DFT results

Formula & System & Method & Remark & Minimum Cl(molecule)–W(surface) distance [angstrom] & Minimum Mo(molecule)–W(surface) distance [angstrom] & Precursor Mo height above the top non-hydrogen atom of the undisturbed layer [angstrom] & sum of the Bader net atomic charges over the adsorbed molecule [e] \\
\hline
clean (110) surface of tungsten & MoCl5 adsorbed on a full inhibitor layer of 1,2-ethanedithiol (bound by ethanedithiol → C2H4* + 2 S* + H2; 2.0 per nm²), less one molecule per cell,, 1.48 nm² cell & r2SCAN+rVV10 & the inhibitors move aside, over an unknown barrier & 2.45 & 2.65 & 0.3 & -1.66 \\